With PBEsol, we obtain for a C-for-N substitution ($\mathrm{C_{N}}$) (site 2 of 4) in Ga$_5$AlN$_6$ (R3) (substituted fraction x = 1/24) an energy of substitution of 3.90 eV. With SevenNet-0 (machine-learned potential), we obtain for an O-for-N substitution ($\mathrm{O_{N}}$) in rock-salt zirconium mononitride (substituted fraction x = 1/16) an energy of substitution of -1.37 eV. Calculations on Ga substituting for Ge (site 2 of 2) in Pt2Ge (P31m) (1 in 9) with WC (remark: doubtful: it includes the strain energy of another functional's geometry) yield an energy of substitution of -0.30 eV. With MACE-MPA-0 (machine-learned potential), we obtain for a Cu-for-Co substitution ($\mathrm{Cu_{Co}}$) in orthorhombic cobalt ditelluride (Pnnm) (substituted fraction x = 1/8) an energy of substitution of 0.64 eV. With PET-OMat-S (machine-learned potential), we obtain for As substituting for Si in Li2MgSi (P-43m) (1 in 8) an energy of substitution of -0.85 eV. With PBE, we obtain for an I-for-Te substitution ($\mathrm{I_{Te}}$) in pyrite-type magnesium ditelluride (Pa$\bar{3}$) (substituted fraction x = 1/16) an energy of substitution of 0.14 eV. With PET-OMAD-S (machine-learned potential), we obtain for Ti substituting for Ta in TaNbCr4 (F-43m) (1 in 4) an energy of substitution of -0.04 eV. With MACE-MPA-0 (machine-learned potential), we obtain for a Ga-for-Ge substitution ($\mathrm{Ga_{Ge}}$) (site 2 of 2) in a sheet of GeAsSe (substituted fraction x = 1/8) an energy of substitution of -0.44 eV. With PW91, we obtain for an I-for-Se substitution ($\mathrm{I_{Se}}$) in MgZn$_2$S$_2$Se (P3m1) (at a (0001) biaxial strain of +1.5% (ordered structure's axes), site fraction 1/4) (remark: doubtful: it includes the strain energy of another functional's geometry) an energy of substitution of 1.80 eV. Calculations on a B-for-C substitution ($\mathrm{B_{C}}$) (site 3 of 5) in SnSi$_4$C$_5$ (Cm) (substituted fraction x = 1/15) with MACE-MPA-0 (machine-learned potential) yield an energy of substitution of 0.94 eV. With MACE-MPA-0 (machine-learned potential), we obtain for Ag substituting for Ru in Heusler TiAlRu2 (Fm-3m) (1 in 16) an energy of substitution of 1.03 eV. With rev-vdW-DF2, we obtain for a Br-for-S substitution ($\mathrm{Br_{S}}$) (3-fold site) in PbZnS$_2$ (R3m) (substituted fraction x = 1/14) an energy of substitution of 0.14 eV. Calculations on an As-for-Se substitution ($\mathrm{As_{Se}}$) (next to 3 Bi and 3 Sb) in SnBiSbSe$_4$ (R3m) (substituted fraction x = 1/16) with LDA yield an energy of substitution of 0.73 eV. Calculations on a Mg-for-Al substitution ($\mathrm{Mg_{Al}}$) (site 5 of 6) in Al$_6$PAs$_5$ (Pm) (substituted fraction x = 1/12) with PET-OMAD-S (machine-learned potential) yield an energy of substitution of 0.64 eV. With PBE, we obtain for a Sb-for-Sn substitution ($\mathrm{Sb_{Sn}}$) (site 1 of 2) in MgZnSn$_4$O$_{10}$ (Amm2) (substituted fraction x = 1/12) (remark: doubtful) an energy of substitution of 1.25 eV. Calculations on a Sn-for-Sb substitution ($\mathrm{Sn_{Sb}}$) (site 1 of 2) in GeBi$_2$Sb$_2$Te$_7$ (P3m1) (substituted fraction x = 1/6) with SevenNet-l3i5 (machine-learned potential) (remark: doubtful: it includes the strain energy of another functional's geometry) yield an energy of substitution of -0.30 eV.